| formula | space group | theory | remark | result |
|---|---|---|---|---|
| tetragonal PH4Cl | #129 | r2SCAN+rVV10 | - | minimum phosphorus–hydrogen bond distance d_min 1.40 Å; minimum hydrogen–chlorine bond distance d_min 2.46 Å |
| tetragonal La-Au-Ga compound LaAu2Ga2 | #139 | r2SCAN | metallic, and in good metals electrons carry most of the heat | Pugh's ductility index (B/G) 3.08; longitudinal sound velocity 3.63 km s⁻¹; v_t 1.73 km s⁻¹; average sound velocity 1.94 km s⁻¹; Θ_D 210 K; κ_L,min 0.52 W/mK |